First-principles data

We ran HSE on a Zn atom (bonded to 4 O at 1.92 to 2.08 Å; 3.3 Å from the defect's centre; 1.7 Å into the amorphous InGaZnO4 from the interface) at an O vacancy with added 2 H (charge +4; 1.9 Å into the amorphous InGaZnO4 from the interface) in a stack of amorphous Al2O3 on an amorphous InGaZnO4 substrate (remark: one small model of the interface; includes a wider rearrangement of the stack; atoms move off their sites; the passivant doesn't stay bonded at the defect) and found that its Zn IAO charge (ground state) is 1.53 e.